the gas-phase protolysis SiH2Cl2 + H2 → SiH3Cl + HCl by ωB97X-D3(BJ) → Si–Cl bond distance (reacting bond, first reactant) 2.04 Å, MBO of the reacting Si–Cl bond in reactant 1 1.18, Hirshfeld stockholder charge of the first reactant's silicon atom 0.35 e, bond length r(H–H) for the reacting bond of reactant 2 0.76 Å, H-H Mayer bond order (reacting bond, second reactant) 1.00